DFT results

PBEsol, with the gap widened to HSE06's run on Cd₃AsI₃ (#6), carriers: electrons finished: high-frequency dielectric constant with the band gap corrected to the HSE06 value = 5.3, static relative permittivity εr with the bandgap opened to match HSE06 = 8.8